compound & symmetry & method & result \\
\hline
CaPtSn & Pnma & r²SCAN & mean onsite force constant of the calcium atoms 68 N/m; mean onsite force constant of the platinum atoms 101 N/m; mean onsite force constant of the tin atoms 130 N/m \\
BaPt(PO$_4$)$_2$ & C2/m & r²SCAN & mean onsite force constant of the barium atoms 83 N/m; mean onsite force constant of the platinum atoms 728 N/m; mean onsite force constant of the phosphorus atoms 964 N/m; mean onsite force constant of the oxygen atoms 353 N/m \\